According to SCAN, Au6 In2 Sb1 Sn1 (P-6m2) has a density of states within about 0.2 eV of the Fermi energy of 0.452 states/eV per atom. According to r²SCAN+rVV10, B2 Fe1 Pt1 (Amm2) has a density of states within about 0.2 eV of the Fermi energy of 0.294 states/eV per atom, an avg. Fermi velocity v_F of 4.303 10⁵ m/s, a spin polarization near E_F of -16.72 % and a highest spin magnetic moment among all atomic sites of 1.749 Bohr magnetons. At the GGA-PBEsol level, Al1 Cr4 W1 (F-43m) shows a density of states within about 0.2 eV of the Fermi energy of 0.599 states/eV per atom. According to rSCAN, Ta1 Te4 W1 (Cmm2) has a density of states within about 0.2 eV of the Fermi energy of 0.495 states/eV per atom. At the GGA-PBEsol level, Mn1 Ta5 (Cmmm) (under biaxial strain of -4.5% in the (001) plane, other dimensions fixed) shows a density of states within about 0.2 eV of the Fermi energy of 0.877 states/eV per atom, a strain energy of 113.1 meV/atom and a mean biaxial stress (tension positive) of -27.05 GPa. At the WC level, Pt3Te2 (R32) (+1.5% biaxial strain in the (11-20) plane) shows a density of states within about 0.2 eV of the Fermi energy of 0.333 states/eV per atom, a strain energy of 4.867 meV/atom and a mean biaxial stress (tension positive) of 2.379 GPa. According to HSE, Bi4 Hf5 (I4/m) (biaxial ε_∥ = -1.6%, (001) plane) has a density of states within about 0.2 eV of the Fermi energy of 0.829 states/eV per atom, a strain energy of 5.129 meV/atom and a mean biaxial stress (tension positive) of -1.724 GPa. According to HSE, NbMn2Te6 (C2/m) has a density of states within about 0.2 eV of the Fermi energy of 0.489 states/eV per atom, a spin polarization near E_F of 19.72 % and a highest spin magnetic moment among all atomic sites of 3.858 Bohr magnetons.